compound & space group & case & method & remark & result \\
\hline
silver aluminum gallium selenide Ag2AlGaSe4 & No. 82 & - & HSE06@PBE & - & theoretical band gap Eg 1.72 eV \\
chalcopyrite As2MgSn & - & (110) slab, film thickness 10.8 Å & PBE+D3 & doubtful: it includes the strain energy of another functional's geometry & surface formation energy 0.74 J m⁻² \\
HfWN2 & P-6m2 & - & PET-OMAD-S (machine-learned potential) & - & c44 160.4 GPa; ν_VRH 0.235; longitudinal sound velocity vl (polycrystalline) 6.000 km/s; transverse acoustic velocity vT in polycrystalline form 3.530 km/s; Debye temperature ΘD from the average sound velocity 527.4 K \\
FeO4Sb & No. 65 & neutral vacant Fe site, 24-site supercell & GGA-PBEsol & - & mean outward displacement of first-shell atoms from the defect site 0.118 angstrom; maximum host-atom displacement 0.217 angstrom \\